Task: estimate the HSE06 (partly with r2SCAN force constants) + T-matrix and Boltzmann transport result for an Oᵢ center in 4H-SiC (P6₃mc, #186) (4H polytype, -2 charge state, defect concentration 1×10²⁰ cm⁻³, free-carrier scattering neglected) (remark: the same calculation in r2SCAN missed its lab check on dopants that give free carriers; the defect's scattering is probably a little low).
Answer: lattice thermal conductivity perpendicular to the c axis at room temperature 300 W/mK and phonon thermal conductivity parallel to the c-axis at room temperature 260 W/mK